| Compound | Case | Theory | Remark | ¹H isotropic hyperfine coupling constant [MHz] | Smallest-magnitude principal value of the ¹H hyperfine tensor [MHz] | Principal hyperfine parameter A_ii of ¹H (second largest in magnitude) [MHz] | ¹H hyperfine interaction along the principal axis of strongest coupling [MHz] |
|---|---|---|---|---|---|---|---|
| amorphous InGaZnO4 | H atom (neighbours Zn at 1.62 Å (which has 2 O); nearest O at 2.93 and 2.94 Å; H at 1.80 Å) with the most spin in its sphere at an O vacancy holding two H (charge +1; as two H on metals; the missing O was bonded to 1 Ga and 2 Zn; nearest metals Zn at 1.7 Å, Zn at 2.6 Å, Ga at 3.5 Å, Zn at 3.5 Å and Zn at 3.5 Å) | LAK on r2SCAN geometries | a learned potential made the glass; this form is never the stable one in HSE06 | 717 | 714 | 717 | 722 |